Formula & System & Functional & Remark & Distance from the As atom to its nearest neighbour, Ca (charge -5) [Å] & Displacement of the As atom from the lattice site (charge -5) [Å] \\
\hline
fluorite CaF$_2$ & As substituting for Ca (AsCa) & r2SCAN meta-GGA & this charge state isn't settled & 2.89 & 1.22 \\